DFT results

Cu2O (Pn-3m), Ni migration by the interstitial mechanism, cuprite, charge 0 by r2SCAN (remark: At the highest saddle the closed shell isn't the lowest electronic state) → 3D migration energy barrier Em 0.54 eV
Ga₇BN₈ (Cm, no. 8), Ga vacancy hopping, ion charge: 3, path: the easiest by HSE06 on a learned potential's paths → migration barrier 1.80 eV
LaAlO3 (R-3c), Mo migration by the interstitial mechanism, rhombohedral, charge +2, unpaired electrons: 4 by HSE06 (remark: If the spin changes on the way, to 2 unpaired electrons, the barrier in r2SCAN could be as low as 0.89 eV; If the spin changes on the way, to 2 unpaired electrons, the barrier in HSE06 could be as low as 0.89 eV; If the spin changes on the way, to 0 unpaired electrons, the barrier in r2SCAN in the smaller cell could be as low as 1.03 eV; In r2SCAN, in the smaller cell, this record's own spin lies at only 1.24 eV at the highest saddle of the path with 0 unpaired electrons) → 3D migration energy barrier Em 2.15 eV
monoclinic zirconium dioxide, interstitial B (Bᵢ) diffusion, q=+3 by HSE06 → migration energy along [0 0 1] 0.78 eV
3C-silicon carbide, diffusion of the Sb_Si-Vac_Si complex, q=0, unpaired electrons: 1 by RPA+ on HSE06's orbitals (remark: The program warned of lost_moment; this method missed its lab check) → energy barrier for migration in three dimensions 5.12 eV
potassium trisulfide (Cmc2₁, no. 36), interstitial K (Kᵢ) diffusion, ion charge: 1, path: the easiest by HSE06 on a learned potential's paths → migration barrier 0.20 eV
C, Ge migration by the vacancy mechanism, diamond-cubic, on C's site, paired with a vacancy of C, charge -2 by r2SCAN (remark: this method missed its lab check) → energy barrier for migration in three dimensions 8.23 eV
polar orthorhombic hafnia, diffusion of the N_O-Vac_O complex, q=+1 by RPA+ on r²SCAN's orbitals (remark: this method missed its lab check) → migration energy along the [0 0 1] direction 1.30 eV
ordered zinc-blende In₀.₅Ga₀.₅As, interstitial Mo (Moᵢ) diffusion, q=+2, unpaired electrons: 2 by RPA+ on r²SCAN's orbitals (remark: The search reached its limit of time before it had tried every likely hop, so a lower path is likelier than usual; If the spin changes on the way, to 4 unpaired electrons, the barrier in r2SCAN could be as low as 0.62 eV; If the spin changes on the way, to 4 unpaired electrons, the barrier in HSE06 could be as low as 0.62 eV) → hopping barrier within the (0 0 1) plane 1.07 eV
zinc-blende boron nitride, interstitial K (Kᵢ) diffusion, q=+1 by HSE06 (remark: this method missed its lab check) → energy barrier for migration in three dimensions 1.51 eV
bixbyite yttria, interstitial Ni (Niᵢ) diffusion, q=+2, unpaired electrons: 2 by HSE06 (remark: this method missed its lab check) → energy barrier for migration in three dimensions 1.24 eV
Sr2AlNbO6 (Fm-3m), Sr migration by the vacancy mechanism, charge: 2, path: the easiest by r²SCAN on a learned potential's paths → migration barrier 4.34 eV
bcc tungsten, diffusion of the Si_W-Vac_W complex by r2SCAN → 3D migration energy barrier Em 2.05 eV, peak energy of the highest guest-atom jump 0.37 eV, diffusion activation energy 5.32 eV, vacancy formation energy E_f 3.67 eV, solute–vacancy binding energy Eb (Eb > 0 for attraction) 0.40 eV [experiment: W (phase not stated): activation energy of diffusion = 322 kJ/mol (for Si, 1773 to 2273 K, evaporation from silicided ribbons)]
rhombohedral yttrium oxyfluoride, diffusion of the Sn_Y-Vac_Y complex, q=-2 by r2SCAN → barrier to migration along the (0 0 1) plane 3.24 eV, peak energy of the highest guest-atom jump 2.08 eV
zinc-blende ZnSe, interstitial Cl (Clᵢ) diffusion, q=+1 by HSE06 → 3D migration energy barrier Em 0.64 eV
ordered zinc-blende Si₀.₅Ge₀.₅, interstitial F (Fᵢ) diffusion, q=+1 by RPA+ on HSE06's orbitals (remark: At the lowest form or the saddle a carrier is only weakly bound, and spreads over much of the supercell; The program warned of gap_may_close; not checked against measurements) → energy barrier for migration in three dimensions 1.25 eV
IrPt (R-3m, no. 166), Ir vacancy hopping, path: the easiest by r²SCAN on a learned potential's paths → migration barrier 2.06 eV
fluorite-type calcium fluoride, interstitial Cu (Cuᵢ) diffusion, q=+1 by RPA+ on HSE06's orbitals (remark: r2SCAN's value in the smaller cell, where this and the later corrections are taken, differs from the larger cell's by 0.27 eV; this method missed its lab check) → energy barrier for migration in three dimensions 1.59 eV
tetragonal STO, diffusion of the N_O-Vac_O complex, q=+1 by r2SCAN (remark: The test that the top is a first-order saddle didn't settle; this method missed its lab check) → energy barrier for migration in three dimensions 1.48 eV
luzonite-type In3GaAs4 (P-43m), In migration by the vacancy mechanism, charge: 3, path: the easiest by HSE06 on a learned potential's paths → migration barrier 1.67 eV
wurtzite beryllia, diffusion of the In_Be-Vac_Be complex, q=-1 by HSE06 (remark: this method missed its lab check) → hopping barrier within the (0 0 1) plane 2.12 eV
bixbyite indium(III) oxide, interstitial N (Nᵢ) diffusion, q=+3 by RPA+ on HSE06's orbitals (remark: this method missed its lab check) → energy barrier for migration in three dimensions 0.98 eV
orthorhombic yttrium trifluoride, interstitial Pd (Pdᵢ) diffusion, q=+2, unpaired electrons: 2 by r2SCAN (remark: If the spin changes on the way, to 0 unpaired electrons, the barrier in HSE06 could be as low as 1.63 eV) → migration energy along [0 1 0] 1.78 eV, Em (3D, upper bound) 2.15 eV
Al2O3, Ag migration by the interstitial mechanism, corundum, charge +1 by RPA+ on r²SCAN's orbitals (remark: this method missed its lab check) → hopping barrier within the (0 0 1) plane 1.51 eV